DFT results

transition-state theory on rev-vdW-DF2//r2SCAN+rVV10 run on amorphous HfO2 with 6.7 OH per nm², reaction O-H* + HfCl4 → O-HfCl3* + HCl at a full inhibitor layer of hexafluoroacetylacetone (enol) (bound by Hhfac + OH* → C5HO2F6* + H2O; 2.5 per nm²), less one molecule per cell,, 1.19 nm² cell, gas at 10 Pa (remark: not checked against measurements; one patch of a glass that a learned potential made; the reference layer relaxed to a lower form; with estimated vibrations) finished: common logarithm of the net per-site reaction rate in s⁻¹ at 150 °C, competition from other reactions ignored = 4.1, common logarithm of the net per-site reaction rate in s⁻¹ at 250 °C, competition from other reactions ignored = 3.8, common logarithm of the net per-site reaction rate in s⁻¹ at 350 °C, competition from other reactions ignored = 3.4
transition-state theory on r2SCAN+rVV10 run on Ru (101̄0), bare, tetrakis(dimethylamido)hafnium adsorbed on a full inhibitor layer of aniline (bound by aniline → C6H6N* + ½ H2; 3.3 per nm²), 0.92 nm² cell, gas at 10 Pa (remark: not checked against measurements; crowded by its periodic images; r2SCAN+rVV10's magnetism here may be an artefact; with estimated vibrations) finished: lg θeq for molecular adsorption at 250 °C, with no reactions considered = -6.3
transition-state theory on rev-vdW-DF2//r2SCAN+rVV10 run on pristine TiN(100), MoCl5 adsorbed on a full inhibitor layer of butylamine (bound by BuNH2 → C4H10N* + ½ H2; 5.6 per nm²), less one molecule per cell,, 1.78 nm² cell, gas at 10 Pa (remark: not checked against measurements; with estimated vibrations) finished: lg θeq for molecular adsorption at 400 °C, with no reactions considered = 0.0
r2SCAN+rVV10 run on bare W(110), reaction [C6H6N]* + HfCp2Cl2 → Cl* + [C6H6N]Hf(C5H5)2Cl* (HfCp2Cl2 = dichlorobis(cyclopentadienyl)hafnium) at a full inhibitor layer of aniline (bound by aniline → C6H6N* + ½ H2; 2.7 per nm²), 1.48 nm² cell (remark: not checked against measurements) finished: final-state energy with products adsorbed, relative to reactants at infinite separation = -0.91 eV
transition-state theory on optB88-vdW//r2SCAN+rVV10 run on Cu (111), bare, reaction Mo(PhEt)2 → MoC8H10* + C8H10* (Mo(PhEt)2 = bis(ethylbenzene)molybdenum), 1.48 nm² cell, gas at 10 Pa (remark: r2SCAN+rVV10 missed its lab check on sticking probabilities; crowded by its periodic images; the adsorbed molecule is an ion; the path was followed in a higher electronic state; the saddle may be that of another motion; with estimated vibrations) finished: Arrhenius activation energy for reaction from the adsorbed state (250 °C) = 1.52 eV, log10[k(250 °C)/s⁻¹] for the adsorbed precursor state reacting = -1.8
transition-state theory on r2SCAN+rVV10 run on methylated amorphous SiO₂ with 2.8 Si-CH₃/nm² and 1.4 OH/nm² (model of SiOCH), reaction Ru(tmm)(CO)3 → Ru(tmm)(CO)2* + CO (Ru(tmm)(CO)3 = tricarbonyl(trimethylenemethane)ruthenium) at a full inhibitor layer of 1,3-diisopropylimidazol-2-ylidene (bound by IiPr + H* → C9H17N2*; 0.7 per nm²), 1.45 nm² cell, gas at 10 Pa (remark: not checked against measurements; from a constrained structure, not a true saddle; one patch of a glass that a learned potential made; the slab may have a lower form; with estimated vibrations) finished: base-10 logarithm of the Arrhenius A factor for reaction from the adsorbed precursor state in s⁻¹ at 250 °C = 13.1, log10[k(250 °C)/s⁻¹] for the adsorbed precursor state reacting = -11.3